{"compound": "anatase TiO2 with 1 Ge for Ti in 16 formula units", "system": "stress-free", "method": "HSE06 on r2SCAN+rVV10 geometries", "remark": "the same calculation in r2SCAN+rVV10 missed its lab check; these methods wrongly put other TiO2 phases below rutile", "energy difference ΔE relative to the rutile structure [meV per formula unit]": -77.8}
{"compound": "α-PbO2-type TiO2 with 5 Sn substituted for Ti per 8 formula units", "system": "single quasi-random supercell, zero stress", "method": "LDA", "remark": "the same calculation in r2SCAN+rVV10 missed its lab check; these methods wrongly put other TiO2 phases below rutile; the α-PbO2-type cell's phonons weren't tested", "energy difference ΔE relative to the rutile structure [meV per formula unit]": -13.2}
{"compound": "α-PbO2-type TiO2 with 1 In for Ti and 1 Sb for Ti in 8 formula units", "system": "lowest arrangement found, stress-free", "method": "r2SCAN+rVV10", "remark": "this method missed its lab check; these methods wrongly put other TiO2 phases below rutile; the α-PbO2-type cell's phonons weren't tested", "energy difference ΔE relative to the rutile structure [meV per formula unit]": -35.9}
{"compound": "brookite TiO2 with 1 Al for Ti and 1 Cl for O in 16 formula units", "system": "relaxed to zero stress, lowest-energy configuration sampled", "method": "r2SCAN+rVV10", "remark": "this method missed its lab check; the rutile cell can't hold a distortion that may lower it; these methods wrongly put other TiO2 phases below rutile; the brookite cell's phonons weren't tested", "energy difference ΔE relative to the rutile structure [meV per formula unit]": -6.3}
{"compound": "α-PbO2-type TiO2 with 2 Zn for Ti and 2 O vacancies in 8 formula units", "system": "relaxed to zero stress, lowest-energy configuration sampled", "method": "HSE06 on r2SCAN+rVV10 geometries", "remark": "the same calculation in r2SCAN+rVV10 missed its lab check; the rutile cell is probably only metastable; the α-PbO2-type cell is probably only metastable; the α-PbO2-type cell is partly reconstructed; these methods wrongly put other TiO2 phases below rutile; the α-PbO2-type cell's phonons weren't tested", "energy difference ΔE relative to the rutile structure [meV per formula unit]": -121.7}
{"compound": "α-PbO2-type TiO2 with 4 Te for Ti in 8 formula units", "system": "one quasi-random cell, stress-free", "method": "LDA", "remark": "the same calculation in r2SCAN+rVV10 missed its lab check; functionals give different forms of the rutile cell; functionals give different forms of the α-PbO2-type cell; these methods wrongly put other TiO2 phases below rutile; the α-PbO2-type cell's phonons weren't tested", "energy difference ΔE relative to the rutile structure [meV per formula unit]": -101.6}
{"compound": "α-PbO2-type TiO2 with 1 Mg for Ti and 2 Sb for Ti in 8 formula units", "system": "lowest arrangement found, stress-free", "method": "PBEsol", "remark": "the same calculation in r2SCAN+rVV10 missed its lab check; these methods wrongly put other TiO2 phases below rutile; the α-PbO2-type cell's phonons weren't tested", "energy difference ΔE relative to the rutile structure [meV per formula unit]": -7.4}
{"compound": "Zr-doped anatase TiO2 (2 Zr replacing Ti per 8 f.u.)", "system": "single quasi-random supercell, zero stress", "method": "HSE06 on r2SCAN+rVV10 geometries", "remark": "the same calculation in r2SCAN+rVV10 missed its lab check; these methods wrongly put other TiO2 phases below rutile", "energy difference ΔE relative to the rutile structure [meV per formula unit]": -95.3}
{"compound": "anatase cell of 16 TiO2 units with 1 Ba and 2 Ta occupying Ti positions", "system": "relaxed to zero stress, lowest-energy configuration sampled", "method": "r2SCAN+rVV10", "remark": "this method missed its lab check; the rutile cell is partly reconstructed; the rutile cell can't hold a distortion that may lower it; these methods wrongly put other TiO2 phases below rutile", "energy difference ΔE relative to the rutile structure [meV per formula unit]": -53.1}
{"compound": "anatase TiO2 with 1 Sr for Ti and 1 O vacancy in 16 formula units", "system": "lowest arrangement found, stress-free", "method": "HSE06 on r2SCAN+rVV10 geometries", "remark": "the same calculation in r2SCAN+rVV10 missed its lab check; the rutile cell is partly reconstructed; the rutile cell can't hold a distortion that may lower it; these methods wrongly put other TiO2 phases below rutile", "energy difference ΔE relative to the rutile structure [meV per formula unit]": -118.0}
{"compound": "baddeleyite-type TiO2 with 2 Hf for Ti in 8 formula units", "system": "one quasi-random cell, stress-free", "method": "PBEsol", "remark": "not checked against measurements; these methods wrongly put other TiO2 phases below rutile; the baddeleyite-type cell's phonons weren't tested", "energy difference ΔE relative to the rutile structure [meV per formula unit]": -18.6}
{"compound": "8-formula-unit anatase TiO2 cell containing 1 Al_Ti and 1 Cl_O", "system": "relaxed to zero stress, lowest-energy configuration sampled", "method": "r2SCAN+rVV10", "remark": "this method missed its lab check; these methods wrongly put other TiO2 phases below rutile", "energy difference ΔE relative to the rutile structure [meV per formula unit]": 53.5}
{"compound": "anatase cell of 8 TiO2 units with 1 Y and 1 P occupying Ti positions", "system": "relaxed to zero stress, lowest-energy configuration sampled", "method": "r2SCAN+rVV10", "remark": "this method missed its lab check; the anatase cell is partly reconstructed; these methods wrongly put other TiO2 phases below rutile", "energy difference ΔE relative to the rutile structure [meV per formula unit]": -15.8}
{"compound": "anatase TiO2 with 4 Ta for Ti and 1 Ti vacancy in 16 formula units", "system": "lowest arrangement found, stress-free", "method": "r2SCAN+rVV10", "remark": "this method missed its lab check; the rutile cell can't hold a distortion that may lower it; these methods wrongly put other TiO2 phases below rutile", "energy difference ΔE relative to the rutile structure [meV per formula unit]": 21.9}
{"compound": "anatase TiO2 with 2 Sc for Ti and 2 Ta for Ti in 8 formula units", "system": "lowest arrangement found, stress-free", "method": "PBEsol", "remark": "the same calculation in r2SCAN+rVV10 missed its lab check; these methods wrongly put other TiO2 phases below rutile", "energy difference ΔE relative to the rutile structure [meV per formula unit]": -53.8}
{"compound": "TiO2 (anatase, 8 f.u.) with 1 of the Ti sites occupied by Pb and 1 of the O sites vacant", "system": "relaxed to zero stress, lowest-energy configuration sampled", "method": "r2SCAN+rVV10", "remark": "this method missed its lab check; the rutile cell is partly reconstructed; the anatase cell is partly reconstructed; these methods wrongly put other TiO2 phases below rutile", "energy difference ΔE relative to the rutile structure [meV per formula unit]": 14.7}